DFT results

- N on O's site near the interface of amorphous SiO2 on amorphous InGaZnO4, 2.5 Å into the amorphous InGaZnO4 from interface 1, at a site bonded to 1 Ga + 1 In + 1 Zn: r²SCAN (remark: one site in one model; the glass itself may hold the carrier; includes a wider rearrangement of the stack; not converged with the cell's size; the same calculation in HSE06 missed its lab check) transition level above valence band of amorphous InGaZnO4 (+2/-1) 0.93 eV
- nitrogen substituting for oxygen together with added fluorine near the amorphous Al2O3/amorphous InGaZnO4 interface, 6.5 Å into the a-InGaZnO4 from interface 1: TASK (remark: one site in one model; includes a wider rearrangement of the stack; its depth differs with its charge; the same calculation in HSE06 missed its lab check) transition level above valence band of amorphous InGaZnO4 (+2/-2) 1.42 eV, transition level above valence band of amorphous InGaZnO4 (+1/-2) 1.27 eV